Calculated properties

Crystal & Case & Functional & Remark & Spin-up minus spin-down s-electron count in the atomic PAW sphere [electrons] & p-orbital spin population in the atom's PAW sphere [electrons] \\
\hline
amorphous InGaZnO4 (cooled at 270 K/ps) & O atom (neighbours Zn at 1.89 Å (which has 4 O), Zn at 1.90 Å (4 O), In at 2.06 Å (5 O); 2.43 Å from the defect) at interstitial H (charge 0; as H on metal; nearest metals Zn at 1.8 Å, In at 2.1 Å, In at 2.7 Å, Ga at 3.2 Å and In at 3.5 Å) & DFT-r2SCAN & a learned potential made the glass; the structure isn't a minimum in HSE06; this form is never the stable one in HSE06 & 0.004 & 0.119 \\